Computed values

According to vdW-DF3-opt2, the (010) surface of KNa2P in Pmmn (12.8 Å film) (remark: doubtful: it includes the strain energy of another functional's geometry) has a surface energy per unit area of 0.4 J/m2.

At the HSE06 level, AuBa2Sb in Fm-3m, no. 225 shows a computed direct gap E_g,dir of 1.352 eV.

According to LDA, AlAu5Mg4 in P4/mmm, no. 123 has a density of states within about 0.2 eV of the Fermi energy of 0.245 states/eV per atom.

According to r2SCAN, Sb substituting for Sn (3-fold site) in Sr3Zn2Sn4 in C2/m (1 in 12) has a density of states within about 0.4 eV of the Fermi energy of 0.264 states/eV per atom.

According to WC, AgPdCa in Imma, no. 74 has a mean atomic volume of 20 Å^3/atom.

At the PBEsol level, TiZrO4 in Pmma, no. 51 shows an enthalpy of formation of -3.2 eV per atom. As measured, TiZrO4 (Pbcn) has a formation enthalpy of -2024.1 kJ/mol (298 K).

At the SevenNet-0 (machine-learned potential) level, Cr_Ta in bcc Ta (1 in 32) shows a substitution energy E_sub of 0.3 eV.

At the TM level, Cu_Ni⁰ (site 1 of 3) in Al6Cu2Ni3Co in Amm2, no. 38 (24-atom cell, from the pure elements) (remark: doubtful: it includes the strain energy of another functional's geometry) shows a ΔE_f of 0.8 eV.

According to PBEsol, the (100) surface of CdSn4Se5 in I4/m (14.0 Å film) has an electron affinity (EA) of 4.0 eV.

At the r2SCAN level, V_In⁰ (next to 2 As and 2 N) in Al2In2NAs3 in Amm2, no. 38 (32-atom cell, from the pure elements) shows a ΔE_f of 2.3 eV.

According to r2SCAN, SiGeO4 in I-4, no. 82 has a mean atomic volume of 15 Å^3/atom.

At the HSE06 level, W substituting for Ti in D022 TiAl3 in I4/mmm (1 in 9) shows a density of states within about 0.4 eV of the Fermi energy of 0.300 states/eV per atom.

At the PET-OMat-S (machine-learned potential) level, Ag_Si in CaIrO3-type MgSiO3 (1 in 6) shows a substitution energy E_sub of 9.3 eV.

At the LDA level, the Zr2Sc2O7(010) surface in C2/m, no. 12 (4.4 Å film) shows an ionization potential of 6.3 eV.

According to PBEsol, the MoW3(100) surface in P4/nmm, no. 129 (4.7 Å film) has a density of states within about 0.2 eV of the Fermi energy of 1.321 states/eV per atom.

At the PBEsol+SOC level, Mn_Al in AlGaNP in Pmn2_1, no. 31 (25% Mn) shows a total spin moment per cell of 3.966 Bohr magnetons, a highest spin magnetic moment among all atomic sites of 3.347 Bohr magnetons and a largest single-atom μ_orb (magnitude) of 0.001 Bohr magnetons.